Simulation summary

Crystal; System; Method; Remark; Relaxation contribution to the O 1s chemical shift with respect to the substrate peak [eV]
hydroxylated wurtzite ZnO(0001) with a bridging OH density of 5.6 × 10¹⁴ cm⁻²; "surface O atom (bonded to Zn, and to Zr of the adsorbate; 0.5 Å above the adsorbate-free surface's top heavy atom) beside the adsorbed product of the step O-H* + ZrCl4 → O-ZrCl3* + HCl, coverage 0.92 × 10¹⁴ cm⁻²"; r2SCAN ΔSCF on r2SCAN+rVV10 geometries; "its lab check passed, but had no case like this; the slab has an unscreened polarization field; the product may have lower forms"; 0.18